Simulation summary

| crystal | symmetry | system | method | result |
|---|---|---|---|---|
| Cl6MnTi | - | free-standing 2D crystal, +2.4% biaxial strain in its plane | PBE+D2 | net magnetic moment μ 0.62 μB per atom |
| monoclinic Al2GaIn3N6 | Cm, no. 8 | +2.4% biaxial strain in the (001) plane, other dimensions held | DFT-PBEsol | calculated bandgap 0.74 eV |